DFT results

r²SCAN run on HfZrO₄ [Pc, #7], tantalum incorporated on the hafnium sublattice (Ta_Hf), spin-polarized, total moment 0 μB at charge state +1 and 1 μB at charge state 0 (remark: the host also self-traps holes; such values missed their lab check) finished: emission FWHM at 0 K for hole capture in charge state 0 = 0.52 eV
ωB97M-V//ωB97X-D3(BJ) run on gaseous SbCl(NiPr2), name: chloro(diisopropylamido)antimony (remark: not checked against measurements) finished: adiabatic ionization energy (AIE) = 6.66 eV
r²SCAN+rVV10 run on hydroxyl-covered α-Al₂O₃(11̄02) with terminal OH at 4.1/nm² and bridge-bonded OH at 4.1/nm², band of the O-H stretch of hydrogen-bonded OH bonded to three Al (4 modes per cell) at the reacting site before the step O-H* + HfCl4 → O-HfCl3* + HCl, A_cell = 1.2 nm² (remark: such values missed their lab check in r2SCAN+rVV10) finished: harmonic wavenumber of the lowest mode in the band = 2857 cm⁻¹, harmonic wavenumber of the highest mode in the band = 2868 cm⁻¹
r²SCAN ΔSCF on r²SCAN+rVV10 geometries run on Si-terminated bare CoSi₂(111) surface (outermost trilayer Si-Co-Si), surface Co atom (bonded to 7 Si, and to Cl of the adsorbate; 0.5 Å below the adsorbate-free surface's top heavy atom; one of 2 alike) beside reacted SnCl4 (split into Cl2Sn (on Co and Si) and 2 × Cl (on Co and Si)), surface coverage 0.91 nm⁻² (remark: its lab check passed, but had no case like this; its calibration, in a metal, may not carry over; other products may be lower) finished: BE(Co 2p3/2) relative to the Fermi edge with single-line experimental calibration = 778.32 eV
HSE06 on r²SCAN geometries run on 3C-SiC:V (F-43m, [V] = 1.5×10²¹ cm⁻³, 3.12% of C sites), ordered doping, neutral 3m-symmetry centers, lattice parameters constrained to undoped r2SCAN values, excluding spin-orbit coupling (remark: not checked against measurements; the valence band edge is ill-defined) finished: calculated second-lowest minority-spin in-gap impurity band, mean energy above the VBM = 1.04 eV, calculated lower edge of the second-lowest minority-spin impurity band in the band gap relative to the VBM = 0.96 eV, calculated upper band edge of the second-lowest minority-spin defect band in the gap, relative to the valence band top = 1.07 eV, filling fraction of the second-lowest in-gap impurity band in the minority-spin channel = 100 %, share of the second-lowest minority-spin impurity band in the gap residing on V = 40 %, contribution from atoms neighbouring the V impurity to the second-lowest-lying minority-spin defect band in the gap = 25 %
HSE run on wurtzite AlN, zirconium-vacancy pair (Zr_Al–v_Al), charge +1, spin 3/2, about Cs symmetry, nucleus: Al with 4 N at 1.87 to 1.88 Å, 1.87 Å from the atom with the most spin, mean of 2 alike (remark: the ground state is unsure; the isotropic part lacks core polarization) finished: aluminum-27 A-tensor principal value closest to zero = -8.83 MHz, intermediate-magnitude principal value of the ²⁷Al hyperfine tensor = -9.92 MHz, largest-magnitude principal value of the ²⁷Al hyperfine tensor = -10.1 MHz
ωB97X-D3(BJ) run on transition state of the gas-phase ligand exchange Rh(acac)(cod) + SiCl4 → Rh(cod)Cl + SiCl3OC(CH3)(CHC(CH3)(O)), singlet path, step 2 of 2; acac: acetylacetonate, cod: 1,5-cyclooctadiene finished: Si–O separation for the bond created by the reaction = 1.65 Å, Si–O Mayer BO (bond made in the reaction) = 1.07
LAK on r²SCAN geometries run on a-Ga-Zn-O (cation ratio Ga:Zn = 1:2), O atom (bonded to 1 Ga and 2 Zn at 1.81 to 1.92 Å), sample 6, generated by quenching, no defect introduced (remark: such values missed their lab check; a learned potential made the glass) finished: oxygen-17 quadrupolar coupling C_Q = 5.24 MHz
r²SCAN+rVV10 run on α-cristobalite SiO2(101) with 4.9 single silanols per nm², reaction O-Si(NMe2)3* + H2O → O-Si(NMe2)2(OH)* + HNMe2 (co-reactant's ligand exchange; following O-H* + Si(NMe2)4 → O-Si(NMe2)3* + HNMe2; the grafted Si is bonded to one O of the surface), 1.63 nm² cell (remark: not checked against measurements) finished: reactant E_ad (negative for exothermic adsorption) = -0.73 eV, E_rxn (non-interacting reactants to non-interacting products) = -0.39 eV, ΔE_rxn (separated reactants → separated products, best site found) = -0.63 eV, pre-desorption reaction energy E_rxn (vs. separated reactants) = -0.80 eV, energy cost of releasing the product molecule from the surface into the gas phase = 0.41 eV
HSE run on an O vacancy with added H near the interface of Al2O3 on As-terminated In0.5Ga0.5As(001), 1.0 Å into the amorphous Al2O3 from interface 1, the upper As-terminated (001) face of In0.5Ga0.5As against Al2O3 (remark: one site in one model; includes a wider rearrangement of the stack; not checked against measurements) finished: E_b(H) at constant q = 0 (vs. free H atom, E_b > 0 means bound) = 0.77 eV, H binding energy E_b (free-atom reference, E_F at the In₀.₅Ga₀.₅As VBM, positive = bound) = 1.68 eV, E_bind(H) (isolated-atom reference, exothermic positive, E_F at midgap of In₀.₅Ga₀.₅As) = 1.42 eV, E_bind(H) (isolated-atom reference, exothermic positive, E_F = E_CBM of In₀.₅Ga₀.₅As) = 1.25 eV
r²SCAN run on monoclinic HfO2 [P21/c], La on Hf's site next to a vacancy of O, charge -1, on the O site with 3 Hf at 2.04 to 2.14 Å (remark: such values missed their lab check, which had only other elements; the frozen core may make Hf's shifts 10 to 20% too large) finished: Hf 4f XPS binding energy shift from the pristine host (initial-state approximation, one atom 2.6 Å away from the defect center) = -0.69 eV, Hf 4f XPS binding energy shift from the pristine host (initial-state approximation, one atom 2.8 Å away from the defect center) = -0.38 eV, Hf 4f XPS binding energy shift from the pristine host (initial-state approximation, one atom 4.0 Å away from the defect center) = -0.29 eV
r²SCAN with HSE06 band edges run on sphalerite ZnSe, barium incorporated on the zinc sublattice (Ba_Zn) finished: most positive stable charge = 1 e, minimum stable charge q_min = 0.00 e